Within HSE06 hybrid DFT, interstitial H in the Si₃N₄/Si(111) interface region (0.3 Å into the Si from interface 1, bonded to 1 N at charge +1, bonded to 1 Si at charge -1) (remark: one site in one model; one charge is only metastable; its depth differs with its charge; this method missed its lab check; includes rebonding) is found to have a vertical level above valence band of Si (charge 0 to +1) of 0.51 eV, a relaxation energy after the vertical transition (charge 0 to +1) of 1.14 eV and a mass-weighted displacement ΔQ between the charge states (+1/0) of 8.7 amu^½ Å.